Formula, Space group, Case, Functional, Remark, Result
"silanol-terminated SiO2(101) in the α-cristobalite structure, αOH = 4.9 OH/nm² (single silanols only)", -, "reaction O-H* + HfCp2Me2 → O-Hf(C5H5)2Me* + CH4 (first ligand exchange), 1.63 nm² cell", ωB97M-V//r²SCAN+rVV10, not checked against measurements, ΔE_ads before reaction (negative if bound) -0.79 eV; energy of the separated products relative to the separated reactants -2.58 eV; reaction energy excluding product desorption (separated reactants to adsorbed products) -2.77 eV; ΔE_des of the gaseous product 0.19 eV
"silicon nitride Si-N hydrolysis (aqueous, H2PO4⁻-assisted, cluster model SiF3-NHSiH3)", -, "3 further explicit waters, etchant at 1 mol/L, associative path", PBE0-D3(BJ)/SMD//B3LYP-D4, "this method missed its lab check; in ωB97M-V/SMD it lies below a neighboring minimum, so is no barrier from that side", "ΔG(isolated reactants → H-transfer TS4) at 25 °C -33.7 kJ mol⁻¹; Gibbs energy of the seventh transition state relative to the separated reactants (H transfer, 25 °C) -29.6 kJ/mol"
zinc-blende GaAs, F-43m, "vacancy of Ga, charge 0, spin 3/2, about C3v symmetry, nucleus: Ga with 4 As at 2.45 to 2.47 Å, 2.46 Å from the atom with the most spin, mean of 3 alike", DD-PBE0 on HSE06 geometries, the isotropic part lacks core polarization, gallium-69 contact hyperfine constant -10.3 MHz; axial hyperfine coupling constant b of ⁶⁹Ga (with A∥ = a + 2b) 2.10 MHz
zeta-niobium pentoxide, -, substitutional Mo impurity at the Nb site (MoNb), DD-RSH-CAM, -, "r_min(Mo–O), charge state q = +1 1.69 Å; Mo dopant offset from the lattice site at q = +1 0.03 Å; r_min(Mo–O), charge state q = 0 1.69 Å; Mo dopant offset from the lattice site at q = 0 0.06 Å; r_min(Mo–O), charge state q = -1 1.82 Å; Mo dopant offset from the lattice site at q = -1 0.12 Å"
gaseous CHI, -, name: iodomethylene, binary-encounter-Bethe (BEB) theory on Hartree-Fock orbitals with an ωB97M-V threshold, not checked against measurements; a ground state's spin is unsure, maximum total electron-impact ionization cross section 7.56 Å²; electron energy at the ionization cross section maximum 59 eV
bare W(110), -, "reaction MoOF4 → MoF4* + O*, 1.13 nm² cell, gas at 10 Pa", transition-state theory on optB88-vdW//r²SCAN+rVV10, r2SCAN+rVV10 missed its lab check on sticking probabilities; a higher saddle may lie on the way; a structure isn't fully relaxed; the adsorbed molecule has a nearly broken bond, "log10(net TOF / s⁻¹) at 150 °C, without competing reactions 4.3; log10(net TOF / s⁻¹) at 250 °C, without competing reactions 4.2; log10(net TOF / s⁻¹) at 350 °C, without competing reactions 4.2; log10(net TOF / s⁻¹) at 450 °C, without competing reactions 4.1"
regular Si-Si bond with added H near the interface of Si4O5N2 on Si(001), -, 1.0 Å into the Si from interface 1, r2SCAN meta-GGA, one site in one model; the passivant doesn't stay bonded at the defect; not checked against measurements, "energy gained on binding H from an interstitial site 5.5 Å deep in the Si (positive if bound), with EF at the Si valence-band maximum 0.84 eV; Eb (relative to H_i at 5.5 Å depth in Si, EF = EV + Eg/2 of Si, positive if bound) 0.84 eV"
NF3 adsorbed on the Ir(111)(2×2)-O surface with O in fcc hollows at 1/4 ML, -, "coverage 0.98 per nm², intact", r²SCAN+rVV10, "at best metastable, as a reacted form is lower in r2SCAN+rVV10", closest bonding distance of adsorbate N to surface Ir 2.07 Å; largest change in F-N bond length on adsorption 0.007 Å
Ru(0001) with 1.0×10¹⁴ Br/cm² on its terrace, -, "etch step *RuBr + *Br → RuBr2(g) (the Ru is an adatom, and takes Br from the terrace), 1.01 nm² cell", RPBE//r²SCAN+rVV10, not checked against measurements; its electronic state is in doubt; the open-shell product is less sure, ΔE_rxn (to separated products) 3.64 eV
nitrogen-on-oxygen substitutional defect in InGaZnO4 (amorphous), -, "at an O site originally bonded to Ga at 1.81 Å, Zn at 2.00 Å, In at 2.10 Å", r2SCAN meta-GGA, "a learned potential made the glass; not checked against measurements, and a related check on crystals missed; one site in one model", transition level (+1/-1) above Ev 0.66 eV
m-hafnium oxide, -, "Ti at an interstitial site (Ti_{i}), charge -1, spin 1/2, about C1 symmetry, nucleus: Hf with 7 O at 2.03 to 2.27 Å, 5.09 Å from the atom with the most spin", DD-PBE0 on HSE06 geometries, "hardly checked against measurements for such a metal; the orbital term is left out, and may be large; the isotropic part lacks core polarization", isotropic hyperfine coupling constant of ¹⁷⁷Hf 8.65 MHz; dipolar ¹⁷⁷Hf hyperfine coupling constant T (A∥ = a_iso + 2T) -0.23 MHz
the 180° domain wall on (100) in tetragonal PbTi0.833Zr0.167O3, -, one random arrangement of 180 sites, r²SCAN+rVV10, -, unit-cell edge a of a single domain 3.923 Å; monodomain lattice parameter c 4.185 Å